Calculated properties

Task: estimate the r2SCAN+rVV10 result for a Ta atom (in C6H19N3OTa; bonded to 3 N and O, and to 2 O of the surface) of the adsorbed product of the step O-Ta(NMe2)4* + H2O → O-Ta(NMe2)3(OH)* + HNMe2 (earlier: Ta(NMe2)5 binds at O-H and loses NMe2 as HNMe2) on hydroxylated hexagonal La2O3(0001) with a surface OH concentration of 10.0 × 10¹⁴ cm⁻² (θ = 0.83 nm⁻²) (remark: one of several forms of this termination; the surface is metastable, as it has a lower form; the product may have lower forms).
Answer: shortest bond length Ta-N 2.06 Å, longest bond length Ta-N 2.09 Å, bond length Ta-O 2.09 Å, shortest bond length Ta-O (to the surface) 1.90 Å, longest bond length Ta-O (to the surface) 2.11 Å and height above the adsorbate-free surface's top heavy atom 1.4 Å

Task: estimate the r2SCAN+rVV10 result for a surface Ta atom (bonded to 5 N, and to F of the adsorbate; 0.5 Å below the adsorbate-free surface's top heavy atom; one of 2 alike) beside reacted CF2 (split into C (on N and Ta) and 2 × F (on Ta)) on distorted, bare (100) slab of cubic TaN (θ = 0.65 nm⁻²) (remark: the thin slab distorts; the surface is metastable, as it has a lower form; other products may be lower).
Answer: shortest bond length Ta-N 2.16 Å, longest bond length Ta-N 2.29 Å and bond length Ta-F (to the adsorbate) 1.91 Å

Q: What does r2SCAN+rVV10 give for a Ta atom (in C10H31N5Ta, which has no bond to the surface; bonded to 5 N) of reacted Ta(NMe2)5 (turned into C10H31N5Ta (with H from the slab, with no bond to the surface)) on β-Si3N4(0001) (6.0 OH/nm², 6.0 NH/nm²) (θ = 0.67 nm⁻²) (remark: the surface is metastable, as it has a lower form; other products may be lower)?
A: The shortest bond length Ta-N is 1.94 Å, the longest bond length Ta-N is 2.32 Å and the height above the adsorbate-free surface's top heavy atom is 4.0 Å.